Calculated properties

CrFe2Pd8 (C2/m)
functional: GGA-PBEsol
remark: not the ground state; without LO-TO splitting
top zone-centre optical mode: 226 cm⁻¹

CaLaCo4As4 (P4/mmm)
functional: PET-OMat-S (machine-learned potential)
remark: without LO-TO splitting
top zone-centre optical mode: 265 cm⁻¹